Calculated properties

spinel zinc ferrite (Fd-3m), transition: Néel by HSE06 fit to orders -> θ<sub>CW</sub> (HSE06, fit to magnetic configurations) 56 K [lab value: Curie-Weiss temperature = 100 K (spinel, approximate value, magnetic susceptibility)]
Nb<sub>2</sub>AlC MAX phase (P6<sub>3</sub>/mmc) by r²SCAN -> mass density 6.41 g/cm3, atomisation energy per atom 6.61 eV per atom, total DOS at the Fermi energy 0.39 per eV per atom [lab value: density = 6.5 g/cm³]
In2GeTe4 (I-4) by r2SCAN+rVV10 -> mass density 5.33 g/cm3, decomposition energy (negative if stable) 111 meV per atom, atomisation energy per atom 2.98 eV per atom
Zr<sub>2</sub>Rh<sub>5</sub>Ga (P4/mmm) by r²SCAN -> volume per atom 15 Å³ per atom
Cu<sub>2</sub>SiSe<sub>3</sub> (Cc) by HSE06 -> calculated bandgap energy 1.4 eV
calcium hydroxychloride (P6<sub>3</sub>mc) by HSE06 -> calculated bandgap energy 7.0 eV
LiBiCl<sub>4</sub> (Cmmm) by r2SCAN+rVV10 -> mass density 3.84 g/cm3, decomposition energy (negative if stable) 42 meV per atom, atomisation energy per atom 3.06 eV per atom
NaScSnO4 (Pmc21) by r²SCAN -> magnetic moment per atom 0.0 Bohr magnetons per atom
CaZrAs<sub>2</sub> (R-3m) by r²SCAN -> mass density 5.06 g/cm3, decomposition energy (negative if stable) -98 meV per atom, total DOS at the Fermi energy 0.12 per eV per atom
RbScTe<sub>2</sub> (R-3m) by G₀W₀@r2SCAN -> smallest direct energy gap from single-shot GW with r²SCAN orbitals and eigenvalues 2.77 eV, r2SCAN-based G0W0 direct–fundamental gap difference 0.62 eV
Ba<sub>2</sub>SeO<sub>5</sub> (I4mm) by r²SCAN -> magnetic moment per atom 0.0 Bohr magnetons per atom
indium oxyhydroxide (110) surface (Pmn2<sub>1</sub>) by r2SCAN+rVV10 -> surface energy per unit area 1.1 J m⁻²
double perovskite calcium orthotellurate (10-1) surface by r2SCAN+rVV10 -> surface energy per unit area 1.6 J m⁻²
tristrontium aluminate (I4/mmm) by AFQMC on cohesion (against r2SCAN) -> auxiliary-field quantum Monte Carlo correction to the cohesive energy -0.08 eV per atom
YZrN<sub>2</sub> (R-3m) by the RPA on the bulk modulus (on r2SCAN's orbitals) -> bulk modulus in the random-phase approximation 221.7 GPa
Ba<sub>3</sub>Ir<sub>2</sub>O<sub>7</sub> (I4/mmm) by r²SCAN -> formation energy -2.0 eV per atom
half-Heusler LiMgSb (331) surface by r²SCAN -> surface energy per unit area 0.6 J m⁻²
LaMg2Ni (Cmcm) by r²SCAN -> shear modulus 18 GPa, elastic modulus 48 GPa
KGeON (Pca21) by r²SCAN -> magnetic moment per atom 0.0 Bohr magnetons per atom
CuGaSnSe<sub>4</sub> (I-4) by HSE06 -> calculated bandgap energy 1.4 eV [lab value: CuGaSnSe4 (tetragonal): band gap = 1.42 eV]
Mn<sub>7</sub>GeN<sub>2</sub> (P4/mmm) by r²SCAN -> formation energy -0.3 eV per atom
BaMg<sub>2</sub>Sb<sub>2</sub> (P-3m1) by r²SCAN -> shear modulus 27 GPa, elastic modulus 67 GPa
hexagonal BaFeO<sub>3</sub> (20-21) surface by r²SCAN -> surface energy per unit area 1.1 J m⁻²
V<sub>6</sub>FeNi (Pm-3) by r²SCAN -> formation energy -0.1 eV per atom
Y<sub>6</sub>MgSi<sub>2</sub>Se<sub>14</sub> (P3) by diffusion Monte Carlo on cohesion (with LDA's fixed nodes, against r2SCAN) -> change in cohesive energy on going from DFT to diffusion QMC 0.14 eV per atom
LiGaSnSe<sub>4</sub> (I-4) by r2SCAN+rVV10 -> magnetic moment per atom 0.0 Bohr magnetons per atom
CsNaB<sub>10</sub>O<sub>14</sub>(OH)<sub>4</sub> (Pc) by HSE06 -> calculated minimum direct band gap 7.69 eV
SrFeSbO<sub>5</sub> (011) surface (C2/c) by r2SCAN+U (remark: perhaps lowered by a distortion) -> surface energy per unit area 1.3 J m⁻²
cubic potassium antimonide (Fm-3m) by r²SCAN -> magnetic moment per atom 0.0 Bohr magnetons per atom
OsGa3 (P42/mnm), start: r²SCAN by G₀W₀@r2SCAN -> smallest direct energy gap from single-shot GW with r²SCAN orbitals and eigenvalues 1.33 eV, r2SCAN-based G0W0 direct–fundamental gap difference 0.27 eV
CsCuO (I4/mmm) by r²SCAN -> bulk elastic modulus 27 GPa
Li<sub>2</sub>SrSiSe<sub>4</sub> (I-42m) by derived from diffusion Monte Carlo on cohesion (with LDA's fixed nodes) and from the RPA on formation and cohesion (on r2SCAN's orbitals) -> RPA underbinding in the cohesive energy 0.19 eV per atom